Calculated properties

monoclinic (P21/c) ZrO2 with Ti on 6.25% of the cation sites, clamped to the polar phase's (111) plane at -1% biaxial strain, in its own lowest orientation, one quasi-random Zr30Ti2O64 cell
functional: GGA-PBEsol
remark: not checked against measurements; the monoclinic phase is strongly distorted
ΔE relative to the polar Pca2_1 film: 6.2 meV per formula unit

cyclo[CCHCHCHCHCH](ads) + O(ads) → cyclo[CCCHCHCHCH](ads) + OH(ads) on Rh(211)
functional: RPBE//rev-vdW-DF2
reaction barrier referenced to the separately adsorbed reactants: 1.26 eV

shandite-type Rh3Tl2S2, relaxed using the r2SCAN functional
functional: r²SCAN
average carrier speed at the Fermi level: 3.41 ×10⁵ m/s

gallium(III) nitride (GaN) (space group P63mc, no. 186), Ga-site Si at an IDB* on the (10-10) plane, defect charge of +1
functional: r²SCAN
Bader charge of Si at the site nearest the fault plane: 3.14 e
nearest-neighbor distance of Si on the site nearest the fault plane: 1.775 Å
Q_Bader(Si), far from the fault: 3.14 e
nearest-neighbor distance of Si far from the fault: 1.778 Å

HfO2 (space group Pca21), Sc on Hf's site, in its lowest form at each charge
functional: HSE
remark: not checked against measurements
relaxation volume in charge state -1 with the Fermi level at the valence band maximum: 0.8 Å³
V_rel (q = -1, E_F = CBM): -0.6 Å³
dΔE_f/dε for (001) in-plane biaxial strain (positive in tension), q = -1, ε_F = 0 at the VBM: -5 meV/%
dE_f/dε (uniaxial stress ∥ [100], tensile ε > 0, q = -1, E_F = E_VBM): 21 meV/%

Si(001)/SiO2/HfO2 structure with lanthanum incorporated in the gate dielectric, Si dangling bond (backed by two Si and one O) (charge +1; 0.9 Å into the Si from the Si/SiO2 interface at the channel's lower face; nearest its centre are Si at 0.0 Å, O at 1.6 Å and Si at 2.3 Å) in a stack
functional: PBEsol on HSE06 geometries
remark: atoms' shifts narrowly missed their lab check; one small model of the interface
mean defect-induced chemical shift of the silicon 2p binding energy (initial state, 3 atoms at 3.8 Å from the defect centre): 0.33 eV
change in initial-state Si 2p binding energy caused by the defect at one atom 3.9 Å from its centre: 0.30 eV
change in initial-state Si 2p binding energy caused by the defect at one atom 4.0 Å from its centre: 0.44 eV
initial-state ΔBE(Si 2p) due to the defect (single atom, lower ΔBE of 2 site types 4.1 Å from defect center): 0.31 eV
defect-induced ΔE_B(Si 2p) (initial state, one atom 4.1 Å from the defect center, higher of 2 distinct values there): 0.39 eV
change in initial-state O 1s binding energy caused by the defect at one atom 4.1 Å from its centre: 0.38 eV

trigonal yttrium oxyfluoride, S_O, chemical potentials referenced to the elemental phases
functional: rev-vdW-DF2 with HSE06 band edges
remark: not checked against measurements
E_form (E_F at midgap): 4.72 eV
ground-state defect charge for E_F − E_V = E_g/2: 0.00 e

fluorine-on-oxygen substitutional defect in amorphous indium-gallium-zinc oxide (In:Ga:Zn molar ratio of 1:2:1), site: O, original first shell: 3 Zn at 1.93/1.94/2.01 Å + 1 Ga at 2.02 Å
functional: HSE
remark: a learned potential made the glass; not checked against measurements; one site in one model
E_c − ε(+/-): -0.73 eV

clean GaAs(110), Hf atom (in Cl3Hf; bonded to 3 Cl, and to As of the surface) of the adsorbed product of the step HfCl4 → HfCl3* + Cl*, adsorbed at an areal density of 0.74/nm²
functional: r2SCAN ΔSCF on r2SCAN+rVV10 geometries
remark: not checked against measurements; the product may have lower forms; less sure, as electrons probably drifted into a level that the hole pulls down; less sure for a transition metal in a compound
Hf 4f7/2 core-level shift with respect to Hf bound to 4 Cl atoms in gaseous HfCl4: -2.14 eV
core-hole screening part of the Hf 4f7/2 CLS relative to Hf coordinated to 4 Cl in an isolated HfCl4 molecule: -2.36 eV

gaseous W(OH)2, name: dihydroxotungsten
functional: ωB97M-V//ωB97X-D3(BJ)
remark: a ground state's spin is unsure
spin degeneracy of the electronic ground state: 3

unsupported 6-cation-layer Hf0.5Zr0.5O2 (101) slab cleaved from the tetragonal P42/nmc phase, indexed on a 3.6 × 3.6 × 5.2 Å cell, Hf and Zr in alternate planes, bare, doped with 2 Gd for Hf and 1 O vacancy per 45 Å² cell, dopants in the outermost cation layer
functional: PBEsol on r2SCAN+rVV10 geometries
remark: the same calculation in r2SCAN+rVV10 missed its lab check; the doped film is only metastable; the doped film is only metastable with the dopants in the middle
segregation energy relative to the film center (negative if favorable): -0.624 eV per Gd

pristine W(110) compared to a-SiO2 with a surface OH density of 4.1 per nm², initial uptake of isopropoxodimethylaluminium after the inhibitor bis(dimethylamino)dimethylsilane (100 Pa; a full layer wherever it stays), at 10 Pa precursor
functional: transition-state theory on rev-vdW-DF2//r2SCAN+rVV10 (no better than guessing on published processes)
remark: this method missed its lab check on sticking probabilities; first steps on ideal surfaces, not a film's selectivity; one patch of a glass that a learned potential made; the limits are for a further step that takes 1 s or no time; the reference surface relaxed to a lower form; the slab has a lower form; this approach missed its lab check on selectivity; uptake on SiO2 is rough; uptake on W(110) is rough
lower limit of the common logarithm of the W(110)-to-SiO2 uptake-rate ratio at 250 °C: -8.7
upper bound of log_10(r_W(110)/r_SiO2), r = uptake rate, at 250 °C: -6.7